Compound & Symmetry & System & Method & Result \\
\hline
ZnTe$_2$ & Pa$\bar{3}$ & - & r²SCAN & volumetric mass density 6.54 g/cm3; cohesive energy E$_c$ 2.23 eV atom⁻¹ \\
Ga$_2$BiSb$_2$ & R3m & - & Meep, on r2SCAN & wire-grid PER at 365 nm 37.0 dB; transmission of the wire grid at 365 nm 63 % \\
Mo$_3$O$_7$F$_2$ & Amm2 & - & r²SCAN & volumetric mass density 4.31 g/cm3; energy relative to competing phases -21 meV atom⁻¹; cohesive energy E$_c$ 5.50 eV atom⁻¹; DOS at E$_F$ 0.23 per eV per atom \\
Li$_2$NiSi & F$\bar{4}$3m & spin-orbit: if heavy & phonons alone in r2SCAN, at 300 K & phonon contribution to the electrical resistivity at room temperature 7.84 micro-ohm cm; r2SCAN electron mean free path at room temperature, including any spin-orbit correction 10.0 nm \\
Mg$_4$BiSb$_2$Te & R$\bar{3}$m & - & optB86b-vdW & E$_f$ -0.43 eV atom⁻¹ \\
CaZnGaSi5As2 & P-3m1 & temperature: 300 & r²SCAN & average lattice thermal conductivity κ$_L$ at room temperature without isotope scattering (Boltzmann transport equation, r2SCAN) 13.48 W/(m·K); four-phonon contribution to the total scattering rate of heat-carrying phonons at room temperature (BTE, r2SCAN) 10.9 %; mean free path above which phonons carry half of the heat at room temperature (Boltzmann transport, r²SCAN) 35.7 nm \\
Hf$_2$TiTaAl$_3$ & P6mm & - & first-order quasi-harmonic phonons in HSE06 (with r2SCAN's k-mesh correction) & HSE06 equilibrium volume at room temperature with phonon contributions 17.86 Å3/atom; fraction of the positive contribution to thermal expansion canceled by modes with negative Grüneisen parameters at room temperature (HSE06) 0.00 % \\
CsTeO$_2$F & Cm & - & HSE & calculated direct band gap 3.21 eV; calculated fundamental gap including spin–orbit effects 3.21 eV \\
Ba$_2$Hg$_3$S$_2$ & P4/nmm & - & r²SCAN & volumetric mass density 7.10 g/cm3; cohesive energy E$_c$ 2.95 eV atom⁻¹; DOS at E$_F$ 0.11 per eV per atom \\
RbSr$_{10}$SnSb$_9$ & Cc & - & r2SCAN+rVV10 & volume per atom 34.5 Å3/atom \\
ZnRh2Se4 & Fd-3m & temperature: 600, carriers: electrons, doping: 19 & AMSET, without screening, in r2SCAN with spin-orbit coupling & electron mobility at 600 K (AMSET) 262 cm2/V·s; S (AMSET, n$_e$ = 10¹⁹ cm⁻³, T = 600 K) -428 μV K⁻¹ \\
wurtzite AlP & - & - & HSE & volume per atom 20.6 Å3/atom \\